DFT results

CaMg5Cu2 (#71) was studied in DFT-LDA, where its energy of formation equals -0.03 eV/atom.

Within GGA-PBEsol, RuRh4Pt7 (#164) is found to have an energy of formation of 0.01 eV/atom.

Within HSE, Ag2ZnIn (#139) (remark: doubtful: it includes the strain energy of another functional's geometry) is found to have an energy of formation of -0.01 eV/atom.

Within r²SCAN, CoO8Cl2 (R-3) (remark: doubtful: it includes the strain energy of another functional's geometry) is found to have an energy of formation of -0.15 eV/atom.

Nb3TaC3 (#63) was studied in r²SCAN, where its energy of formation equals -0.65 eV/atom.

Zr4Ga2Se3S5 (Cm) was studied in GGA-PBEsol, where its energy of formation equals -1.27 eV/atom.

chalcopyrite MgGeAs2 was studied in r²SCAN, where its energy of formation equals -0.37 eV/atom.

Within PET-MAD-S 1.6+D3(BJ) (machine-learned potential), Be2Zn3SSe4 (#8) is found to have an energy of formation of -0.92 eV/atom.

Within r²SCAN, Sc2InAlC (#123) is found to have an energy of formation of -0.62 eV/atom.

Within SevenNet-0 (machine-learned potential), SrCa5Sn10 (Amm2) is found to have an energy of formation of -0.56 eV/atom.

In the lab, ZrO2 (phase not stated) shows a formation enthalpy of -3.79 eV/atom (298 K). Within HSE, ZrO2 (#125) is found to have an energy of formation of -3.56 eV/atom.

CaSb (#194) was studied in DFT-LDA, where its energy of formation equals -0.95 eV/atom.